Calculated properties

PBE predicts that a (110)-oriented surface of orthorhombic tridymite (SiO2) (C2221, #20) (slab thickness = 13.1 Å) has an electron affinity of 4.96 eV. Experimentally, SiO2 (amorphous) has an electron affinity of 0.9 eV (298 K).
PBE gives Ti2CaPbO6 (I-42m, #121) (remark: doubtful) a hole mass (harmonic mean over directions) of 1.326 m_e.
PET-MAD-S 1.6 (machine-learned potential) gives AlInAsSb (R3m, #160) a volume of 28.9 Å³/atom.
r2SCAN predicts that the neutral sulfur self-interstitial (S_i) in MoW2S5Te (Cm, #8) (27-atom cell, chemical potentials of the pure elements) (remark: doubtful: it includes the strain energy of another functional's geometry) has a formation energy of 2.84 eV.